First-principles data

compound & space group & system & method & remark & surface energy γ [J m⁻²] \\
\hline
tetragonal TaNb₈ & I4/mmm & (100) face, 14.7 Å thick layer & GGA-PBEsol & - & 2.60 \\
rhombohedral PbSnSSe & R-3m & (10-10) face, 4.8 Å thick layer & WC & doubtful: it includes the strain energy of another functional's geometry & 0.38 \\
Sc2PdSi2 & P4/mbm & (100) surface, 12.6 Å film & GGA-PBEsol & - & 1.80 \\
rhombohedral Co₂PtNi₃ & R-3m & (0001) face, 6.2 Å thick layer & HSE06 & doubtful: it includes the strain energy of another functional's geometry & 1.14 \\
rhombohedral Ca₂LaAg₂Ge₂ & R-3m & (11-20) face, 11.4 Å thick layer & r²SCAN+SOC & doubtful: it includes the strain energy of another functional's geometry & 0.96 \\
rhombohedral TlAsTe₂ & R3m & (11-20) face, 4.2 Å thick layer & r²SCAN & - & 0.13 \\
tetragonal Sc₄NiCu₃ & P4/mmm & (110) face, 4.5 Å thick layer & HSE06 & doubtful: it includes the strain energy of another functional's geometry & 1.29 \\
Fe3Al2Si & P63/mmc & (10-10) surface, 8.3 Å film & GGA-PBEsol & - & 2.30 \\
orthorhombic TiV₅ & Cmmm & (100) face, 6.5 Å thick layer & HSE03 & doubtful: it includes the strain energy of another functional's geometry & 2.48 \\
cubic TiVRhGa & F-43m & (110) face, 10.8 Å thick layer & MACE-MPA-0 (machine-learned potential) & - & 1.84 \\
tetragonal YBiSe & P4/nmm & (100) face, 6.3 Å thick layer & AM05 & doubtful: it includes the strain energy of another functional's geometry & 0.74 \\
Nb3Si2 & P4/mbm & (100) surface, 10.1 Å film & optB88-vdW & doubtful: it includes the strain energy of another functional's geometry & 2.54 \\